formula	space group	case	functional	result
MgBe4TeSe4	P21	-	DD-RSH-CAM with spin-orbit coupling	calculated excess of the least direct gap over the band gap by DD-RSH-CAM 0.15 eV
TlPdF$_3$	No. 194	-	r2SCAN	energy of formation -1.62 eV/atom
Ba$_2$Ge	No. 225	-	PBE	density 4.46 g/cm³; energy above competing phases 46 meV/atom; cohesive energy 2.97 eV/atom; states at Fermi level 0.22 per eV per atom
Li5SmPb2	I4_1/amd	-	r2SCAN	energy of formation -0.46 eV/atom
Ba$_2$LuTaO$_6$	No. 225	-	HSE06	calculated least direct gap 5.05 eV
SiF$_4$	No. 217	-	r2SCAN	calculated least direct gap 9.54 eV
Th$_3$NbSn$_5$	No. 193	-	r2SCAN	volume 26.7 Å³/atom
Mn2Fe2Co3Ni	P4/mmm	transition: Curie	PBE force theorem, mean field	mean-field Curie temperature by the force theorem 2108 K
TlFeO2	I-42d	-	r2SCAN linear response, Monte Carlo	Néel temperature by linear response 1008 K
Rb2ThF6	P-62m	-	HSE06	calculated least direct gap 8.78 eV
Mn$_2$TiRuO$_6$	No. 146	-	r2SCAN	volume 10.6 Å³/atom
Co5O6	C2/m	-	r2SCAN+U	density 5.84 g/cm³; energy above competing phases 156 meV/atom